Zn$_{17}$V$_6$O$_{32}$ [P$\bar{1}$] by r2SCAN meta-GGA => crystallographic density D$_x$ 5.39 g cm⁻³, decomposition energy (negative if stable) 63 meV per atom, atomisation energy per atom 4.56 eV per atom
Na$_5$Pb$_2$H [Immm] by r2SCAN meta-GGA => crystallographic density D$_x$ 4.01 g cm⁻³, decomposition energy (negative if stable) 53 meV per atom, D(E$_F$) 0.38 per eV per atom
Na$_3$AgS$_2$ [Ibam] by rev-vdW-DF2 => crystallographic density D$_x$ 2.88 g cm⁻³, decomposition energy (negative if stable) -7 meV per atom
Ho$_2$TcAl [Fm$\bar{3}$m] by r2SCAN meta-GGA => crystallographic density D$_x$ 8.89 g cm⁻³, D(E$_F$) 0.577 per eV per atom
LuGa$_5$ [Cmmm] by r2SCAN meta-GGA => crystallographic density D$_x$ 8.03 g cm⁻³, atomisation energy per atom 3.31 eV per atom, D(E$_F$) 0.37 per eV per atom
CsRb$_2$Ag$_3$Sb$_2$ [R3m] by r2SCAN meta-GGA => crystallographic density D$_x$ 5.09 g cm⁻³, decomposition energy (negative if stable) 29 meV per atom, atomisation energy per atom 2.39 eV per atom
HfZrN$_2$Se [P$\bar{6}$m2] by r2SCAN meta-GGA => crystallographic density D$_x$ 8.27 g cm⁻³, decomposition energy (negative if stable) 1 meV per atom, atomisation energy per atom 6.72 eV per atom
KCu$_4$S$_3$ [P4/mmm] by r²SCAN+rVV10 => crystallographic density D$_x$ 4.79 g cm⁻³, decomposition energy (negative if stable) -1 meV per atom, atomisation energy per atom 3.85 eV per atom, D(E$_F$) 0.41 per eV per atom [measured: density 4.565 g/cm³ (tetragonal, X-ray density)]